First-principles data

With B3LYP-D4/C-PCM, we obtain for the second transition state in the aqueous cleavage of the Si-N bond of Si(NH2)(OH)2-N(SiH3)2 (a cluster model of silicon nitride) by water (3 further explicit waters, in pure water, associative path; at this point: H transfer) a r(Si–N_leaving) of 1.961 Å and an imaginary frequency magnitude of 581 cm^-1.
With B3LYP-D4/C-PCM, we obtain for the first intermediate in the aqueous cleavage of the Si-N bond of Si(NHSiH3)2F-NHSiH3 (a cluster model of silicon nitride) by OH⁻ (3 further explicit waters, etchant at 1 mol/L, associative path; at this point: adduct) a r(Si–N_leaving) of 1.744 Å, an interatomic distance between Si and O in the new bond of 1.793 Å and an angle between the newly formed bond and the leaving-group bond of 91 deg.
With B3LYP-D4/C-PCM, we obtain for the second transition state in the aqueous cleavage of the Si-N bond of Si(NH2)3-NHCH3 (a cluster model of SiCN) by HF with H3O⁺ (3 further explicit waters, etchant at 1 mol/L, its parts already together, associative path; at this point: 3 H transfers) a r(Si–N_leaving) of 1.893 Å and an imaginary frequency magnitude of 630 cm^-1.
With B3LYP-D4/C-PCM, we obtain for the second reaction intermediate for cleavage of the Si–N bond in SiF<sub>3</sub>-NHSiH<sub>3</sub> (silicon nitride cluster model) by H<sub>2</sub>PO<sub>4</sub>⁻ in aqueous solution (3 further explicit waters, etchant at 1 mol/L, associative path; at this point: adduct) a r(Si–N_leaving) of 1.939 Å, an interatomic distance between Si and O in the new bond of 1.644 Å and an angle between the newly formed bond and the leaving-group bond of 89 deg.
With B3LYP-D4/C-PCM, we obtain for the second transition state in the aqueous cleavage of the Si-N bond of Si(OH)3-N(SiH3)2 (a cluster model of silicon nitride) by acid hydrolysis with H3O⁺ (3 further explicit waters, etchant at 1 mol/L, associative path; at this point: Si-N breaks and H transfer) a r(Si–N_leaving) of 2.406 Å and an imaginary frequency magnitude of 211 cm^-1.
Calculations on the second transition state in the aqueous cleavage of the Si-N bond of Si(NH2)(OH)2-NHSiH3 (a cluster model of silicon nitride) by H3PO4 (3 further explicit waters, etchant at 1 mol/L, associative path; at this point: H transfer) with B3LYP-D4/C-PCM yield a r(Si–N_leaving) of 1.805 Å and an imaginary frequency magnitude of 976 cm^-1.
Calculations on the gas-phase reaction Si(CH3)3(NHSi(CH3)3) + cyclo[NHSiH2NHSiH2] → Si(CH3)3(cyclo[NSiH2NHSiH2]) + Si(CH3)3(NH2) (second reactant: a molecular model of a silazane ring of two Si; surface modeled: silicon nitride) with ωB97X-D3(BJ) yield a length of the reacting Si–N bond in the first reactant of 1.73 Å, a MBO of the reacting Si–N bond in reactant 1 of 1.08 and a Hirshfeld charge of the reaction-site Si atom in the first reactant of 0.42 e.
Calculations on the second transition structure in the reaction where H<sub>3</sub>PO<sub>4</sub> cleaves the Si–N bond of Si(NH<sub>2</sub>)<sub>2</sub>(OH)–NH<sub>2</sub> (a molecular model of silicon nitride) in water (3 further explicit waters, etchant at 1 mol/L, associative path; at this point: Si-N breaks) with B3LYP-D4/C-PCM yield a r(Si–N_leaving) of 2.949 Å and an imaginary frequency magnitude of 147 cm^-1.